* anatase-type zirconium oxide: DFT-HSE06 theoretical band gap 5.55 eV; vs measured: ZrO2 (phase not stated): band gap 5.6 eV (nominal reported gap)
* witherite (barium carbonate) (Pnma, no. 62): r2SCAN+rVV10 theoretical density 4.40 g/cm3, decomposition energy ΔE<sub>d</sub> (compound minus competing phases) -390 meV/atom, E<sub>coh</sub> 6.19 eV per atom; vs measured: density 4.29 g/cm³ (witherite, specific gravity)
* Mg<sub>8</sub>Hg<sub>3</sub>RuS<sub>12</sub>(010) surface (P1, no. 1): DFT-r2SCAN surface energy σ 0.61 J m⁻²
* Ga<sub>4</sub>GeSb<sub>2</sub>Te (I-4, no. 82): the study of doping limits (r2SCAN, against HSE06's band edges) p-type pinning level E<sub>pin</sub> − E<sub>VBM</sub> -0.02 eV, n-type doping limit below the CBM 0.50 eV, higher of the two doping limits, each measured into the gap from its band edge 0.50 eV
* Chevrel-phase Mo<sub>3</sub>Se<sub>4</sub>(21-31) surface: RPBE electron work function 5.14 eV
* HP-Bi2O3 (P31c): DFT-r2SCAN energy separation to the next conduction band at the CBM 0.41 eV, smallest energy separation to the next band among states near the valence band maximum 0.00 eV, lowest hole effective mass in any crystal direction 0.78 m₀, hole effective mass in the heaviest direction 6.01 m₀, energy separation between the VBM and the opposite-spin valence band edge 0.00 eV, energy separation to the next band at the valence band maximum 0.38 eV
* Cu<sub>4</sub>Ge (I4/m, no. 87): DFT-r2SCAN formation energy per atom 0.02 eV per atom
* Ti<sub>2</sub>Mo<sub>2</sub>C<sub>3</sub>(10-17) surface (R-3m, no. 166): DFT-r2SCAN surface energy σ 1.83 J m⁻²
* zinc telluride (P6<sub>2</sub>22, no. 180): G0W0@r2SCAN (with r2SCAN's spin-orbit coupling added) theoretical E<sub>g</sub>^dir (G0W0+SOC) 1.45 eV, theoretical E<sub>g</sub>,dir − E<sub>g</sub> (G0W0+SOC) 0.02 eV
* Y<sub>3</sub>Fe<sub>2</sub>Ge<sub>7</sub> (Cmmm, no. 65): DFT-r2SCAN cell volume per atom 18.6 Å³ per atom
* ScZr<sub>2</sub>N<sub>3</sub> (Immm, no. 71): r2SCAN+rVV10, for its lowest face surface formation energy per unit area 1.83 J m⁻², work function 2.07 eV
* lutetium scandium oxide(11-20) surface (P6<sub>3</sub>cm, no. 185): DFT-r2SCAN ionization potential 5.81 eV
* MgHf(SO<sub>4</sub>)<sub>3</sub>(11-20) surface (R3c, no. 161): DFT-r2SCAN surface energy σ 0.83 J m⁻²
* Be<sub>8</sub>GeSi<sub>8</sub>Sb<sub>15</sub> (C2, no. 5): HSEsol cell volume per atom 23.5 Å³ per atom
* Cu8Ge7SiO8N8 (Cm): r2SCANh net magnetic moment μ 0.00 Bohr magnetons per atom
* Co<sub>13</sub>Au<sub>2</sub> (P-1, no. 2): DFT-r2SCAN bulk modulus K 190 GPa
* cubic BaZrO3 (Pm-3m): the study of doping limits (r2SCAN, against HSE06's band edges) p-type pinning level E<sub>pin</sub> − E<sub>VBM</sub> 0.88 eV
* Rh2Cd2B (Cmcm): DFT-r2SCAN (remark: another defect is cheaper) E<sub>form</sub> of the lowest-energy stoichiometric antisite pair 1.42 eV
* ZnTi<sub>6</sub>N<sub>4</sub> (Cmcm, no. 63), boron in an interstitial position: DFT-r2SCAN partial atomic volume of a single added B atom 12.3 Å³, total magnetic moment of the cell with one extra B atom relative to the pristine cell 0.00 μB
* Zr<sub>5</sub>Sn<sub>3</sub>O(10-12) surface (P6<sub>3</sub>/mcm, no. 193): r2SCAN+rVV10 electron work function 3.98 eV
* SrZrGe<sub>2</sub>O<sub>7</sub> (P2<sub>1</sub>/c, no. 14): DFT-HSE06 theoretical band gap 5.76 eV
* MgCdTe<sub>2</sub> (P-4m2, no. 115): DFT-HSE06 theoretical minimum vertical gap between the valence and conduction bands 2.31 eV, theoretical energy gap including spin-orbit interaction 2.02 eV
* cubic double perovskite barium zinc tungstate: r2SCAN+rVV10 formation energy per atom -2.78 eV per atom
* CeIrGeO (P4/nmm): DFT-r2SCAN Wulff shape elongation 1, flatness of the minimum-surface-energy crystal shape 1.3, percentage of total facet area from the dominant form in the equilibrium morphology 50 %, mean surface energy of the equilibrium morphology 1.27 J m⁻², 5 nm particle formation energy -1.794 eV per atom, equilibrium crystal shape (ECS) sphericity Ψ 0.93